With GGA-PBEsol, we obtain for RbPbCl3 (R-3) a computed smallest direct gap of 3.706 eV.
With r2SCAN+rVV10, we obtain for GeSe3 (P21/m) (-1.6% biaxial strain in the (001) plane) a density of states within about 0.2 eV of the Fermi level of 0.086 states/eV per atom.
Calculations on TiAu3 (Pm-3m) with EAM (force field) yield a shear modulus (Hill average) of 24.72 GPa, a Young's modulus (Hill average) of 70.11 GPa, an elastic constant C11 of 158.3 GPa, an elastic constant C12 of 134.5 GPa, an elastic constant C44 of 40.08 GPa and a Poisson's ratio (Hill average) of 0.418.
Calculations on CrMnAl2 (P4/mmm) with PET-OMat-S (machine-learned potential) yield a volume of 13.5 Å³/atom.
With TASK, we obtain for BaPd2Ga (R-3m) ((0001)-plane biaxial strain: -1%) a density of states within about 0.2 eV of the Fermi level of 0.419 states/eV per atom and a mean Fermi velocity of 5.917 10⁵ m/s.
With HSE, we obtain for Ga4AlBN6 (P3m1) a computed smallest direct gap of 3.679 eV and a hole mass (harmonic mean over directions) of 0.602 m_e.
Calculations on VW3S4Te4 (P3m1) with rMS-RPBEl (remark: doubtful) yield a largest spin moment on one atom of 0.995 μB.
Calculations on Ir4NiCu5 (P3m1) with r²SCAN yield a formation energy of 0.10 eV/atom.
Calculations on VSn3Se8 (P-3m1) with r2SCAN+D3(BJ) yield a density of states within about 0.4 eV of the Fermi level of 0.288 states/eV per atom, a spin polarisation near the Fermi level of 69.70 % and a largest spin moment on one atom of 1.644 μB.
Calculations on Rb2CdTiO4 (I-4) with DD-r2SCANH yield a computed band gap of 6.12 eV.
With r²SCAN, we obtain for Ga7As4Sb3 (R3) (using the In7As4Sb3 cell parameters) an elastic constant C44 of 25.80 GPa, a Poisson's ratio (Hill average) of 0.004, a longitudinal speed of sound in a polycrystal of 3.540 km/s, a transverse speed of sound in a polycrystal of 2.498 km/s and an elastic Debye temperature of 256.1 K.
With MVS, we obtain for KRhSe2 (R-3m) (-2% axial strain in the [0001] direction) a mean electron effective mass of 0.38 m_e.
With WC, we obtain for Li3NbO4 (I-42m) (remark: doubtful) a hole mass (harmonic mean over directions) of 2.201 m_e.
With LAK, we obtain for Ta3Pd2 (I4/mmm) (+3% biaxial strain in the (100) plane, other dimensions held) a density of states within about 0.2 eV of the Fermi level of 0.694 states/eV per atom.
Calculations on V5MnFe4 (P4/mmm) with rVV10 yield a volume of 12.0 Å³/atom.
With HSE, we obtain for Ru2As3P (Pm) ((001)-plane biaxial strain: -2.4%) a longest distance from As to its first shell of neighbours of 2.485 Å and a strain normal to the (001) plane of 0.956 %.
With rVV10, we obtain for C8H6N2S6 (P21/c) (at 0.5 GPa) a mean electron effective mass of 0.56 m_e.
Calculations on Ag3PSe4 (Pmn21) with HSE (remark: doubtful: this method may have relaxed the cell to another structure than the given one) yield a volume of 25.2 Å³/atom.
With TASK, we obtain for Li2LaSi2 (P4/mmm) a density of states within about 0.2 eV of the Fermi level of 0.402 states/eV per atom.
Calculations on RbNaTa2O6 (Amm2) with GGA-PBEsol yield a mean electronic relative permittivity of 5.546 and a long-wavelength refractive index (mean over directions) of 2.355.
Measurements on unstrained NbIr (phase not stated) find a band gap of 0 eV (a metal, no gap). Calculations on CuAu-type NbIr (-2% axial strain in the [001] direction) with HSEsol yield a computed band gap of 0.00 eV.
With vdW-DF2, we obtain for Co2Ni2Cu3 (Imm2) (at 8 GPa) a density of states within about 0.2 eV of the Fermi level of 1.030 states/eV per atom, a spin polarisation near the Fermi level of -67.13 % and a largest spin moment on one atom of 1.491 μB.
With MS2, we obtain for Pb3Nb2O8 (R-3m) (using the Ba3Nb2O8 cell parameters) (remark: doubtful) a hole mass (harmonic mean over directions) of 2.997 m_e.
With r²SCAN, we obtain for Cd4HgZnSe6 (P3m1) a lowest optical phonon at the zone centre (negative if imaginary) of 15.75 cm⁻¹.
Calculations on Au2InSb (Pm) with r²SCAN yield a density of states within about 0.4 eV of the Fermi level of 0.388 states/eV per atom.
Calculations on Be4OsGe (F-43m) (using the Be4FeGe cell parameters) with GGA-PBEsol yield a computed band gap of 0.00 eV.
Calculations on TiReAs2 (Pmc21) with BLYP yield a density of states within about 0.2 eV of the Fermi level of 0.555 states/eV per atom.
Calculations on GaSF (Amm2) with HSE06+D3 yield a computed smallest direct gap of 3.882 eV.
Calculations on PdRu (P-3m1) with r²SCAN yield a bulk modulus of 243 GPa.
Calculations on Cd3HgZnS5 (R3m) with GGA-PBEsol yield a volume of 23.8 Å³/atom.
Calculations on Ta5Cd2C3 (R-3m) with PET-OMAD-S (machine-learned potential) yield an elastic constant C44 of 81.77 GPa, a Poisson's ratio (Hill average) of 0.281, a longitudinal speed of sound in a polycrystal of 4.469 km/s, a transverse speed of sound in a polycrystal of 2.465 km/s and an elastic Debye temperature of 336.6 K.
With r2SCAN+SOC, we obtain for EuCu2Al3 (P6/mmm) a net magnetic moment of 1.13 μB/atom.